low quartz (SiO₂), Re_Si, charge 0, spin 1/2, about C2 symmetry by DD-PBE0 on HSE06 geometries → total spin population on the O atoms 0.23 electrons, total spin population on the Re atoms 0.76 electrons, total spin population on the Si atoms 0.02 electrons
antiferrodistortive SrTiO₃, Ru_Ti, charge -1, spin 1/2, about C4h symmetry by DD-PBE0 on HSE06 geometries (remark: some of the distortion may be the host's own) → total spin population on the O atoms 0.23 electrons, total spin population on the Ru atoms 0.78 electrons, total spin population on the Sr atoms 0.00 electrons, total spin population on the Ti atoms -0.01 electrons